Computed values

AuTaO3 (gold tantalum oxide) (space group R-3c) was studied in r2SCAN+rVV10, where its theoretical Eg equals 1.00 eV.